[r²SCAN+rVV10] SrRuO3/t-BaTiO3 (P4mm)/SrRuO3 (001) junction with RuO2-terminated electrodes at zero bias (short circuit), 17 cation planes thick, ending in BaO, cubic perovskite SrRuO3 strained to fit the film, abrupt single-domain model, with La in place of all the outermost cations at its top interface, polarized away from the top interface (remark: not checked against measurements; a band edge is near the Fermi level in r2SCAN+rVV10, so carriers may spill into the film): out-of-plane polarization of the mid-film structure, evaluated at zero field = 31.7 μC/cm²